{"compound": "added Co atom in a-ZrSiO₄", "system": "q = +1 e, Fermi level in mid-gap, arithmetic mean over the global-minimum sites of the cells", "method": "r2SCAN+rVV10 on r2SCAN geometries", "remark": "not checked against measurements; a learned potential made the glass", "solution energy referenced to bulk Co [eV]": 0.65, "solution energy relative to an isolated Co atom [eV]": -4.24}